First-principles data

According to r2SCAN+rVV10, C$_{2}$H$_{5}$ on unpassivated, bare Cu(111) (coverage 1.14 per nm², intact) has a shortest bond from adsorbate C to surface Cu of 2.19 Å, a largest change in C-C bond length on adsorption of 0.057 Å and a largest change in C-H bond length on adsorption of 0.027 Å.